Computed values

Compound	Symmetry	Case	Theory	Remark	Mean electron effective mass [electron masses]
GeS	-	2D slab, -1.2% equibiaxial in-plane strain	revPBE	doubtful	0.46
ordered Hf0.5Zr0.5GeO4	C2/m, No. 12	uniaxially strained by +0.5% along [010]	AM05	-	0.33
RbCdGeAs2	P-1, No. 2	uniaxially strained by -3.6% along [100]	GGA-PBE	-	0.38
Ba2CaMoO6	Fm-3m, No. 225	(001) biaxial strain, ε = -1.5%	SCAN	-	0.89
ordered Ge0.75Si0.25O2	P2, No. 3	(001) biaxial strain, ε = -0.5%	GGA-PBE	-	0.25
SnWO5	Pmn2_1, No. 31	-	GGA-PBE	-	0.65
HfSnS4	P-3m1	-1.6% uniaxial strain along [11-20]	r2SCAN+D3(BJ)	doubtful	0.46
CaH4ZnO4	-	2D slab	GLLB-SC	-	0.59
Li2TaNbO6	R3	-	LAK	doubtful	1.36
Sb2Se3	-	sheet	GGA-PBE	-	0.14
laffittite (AgHgAsS3)	-	(001) biaxial strain, ε = +0.5%	PBE+D3	-	0.54
Al7Te10	R32, No. 155	(10-10) biaxial strain, ε = -0.5%	GGA-PBEsol	doubtful: the k-points may have missed a band edge, or a crossing of bands	0.74
NaAgCl2	Amm2	-	PBE+D4	-	0.31
ordered Bi2Se1.5Te1.5	-	2D slab	r²SCAN	-	0.12
MgSiO3	Pbcn, No. 60	(001) biaxial strain, ε = -1.2%	DFT-LDA	-	0.44
Hf3Si3N8	C2, No. 5	-	GGA-PBE	-	0.63